First-principles data

crystal & space group & case & method & remark & result \\
\hline
La1 Lu2 O7 Ta1 & Cmcm & W$_{\mathrm{Ta}}$ center, 1 in 4 & HISS & - & calculated electronic gap between occupied and empty levels 2.794 eV; total spin moment m$_{s}$ of the cell 1 μB; highest spin magnetic moment among all atomic sites 0.550 μB \\
ordered inverse spinel magnesium orthotitanate & - & Bi$_{\mathrm{Ti}}$ center, 1 in 4 & LC-ωPBE & - & calculated largest eigenvalue gap in the neighborhood of the Fermi level 3.212 eV; calculated electronic gap between occupied and empty levels 0.000 eV \\
Cs2 Pb2 Se4 Sr1 & C2/m & neutral v$_{\mathrm{Se}}$ center (7-fold site), 27-atom cell & DFT-r2SCAN & - & maximum displacement of a host atom from its unrelaxed position 0.275 Å \\
ordered Ag$_{3}$In$_{0.25}$Al$_{0.75}$ & P4/mmm & - & AM05 & doubtful & density of states within about 0.4 eV of the Fermi energy 0.322 states/eV per atom \\
Cu1 Na5 O2 Te1 & P4/mmm & As$_{\mathrm{Te}}$ center, 1 in 4 & r²SCANh & - & calculated largest eigenvalue gap in the neighborhood of the Fermi level 1.646 eV; calculated electronic gap between occupied and empty levels 0.000 eV; total spin moment m$_{s}$ of the cell 1 μB; highest spin magnetic moment among all atomic sites 0.595 μB \\
Ag1 In2 Ni2 & P3m1 & (11$\bar{2}$0) facet, 6.4 Å film & DFT-r2SCAN & - & work function φ 4.5 eV \\
I1 Nb1 Se12 Ta2 & P$\bar{4}$2$_{1}$c & - & DFT-HSE06 & doubtful: the cells may differ in a second way, such as a distortion that only some of them made, so their differences needn't come from the stated change & calculated E$_{gap}$ 0.8 eV \\
Cs1 S2 Sc1 & R3m & - & MACE-MPA-0 (machine-learned potential) & - & average volume per atom 26 Å^3/atom \\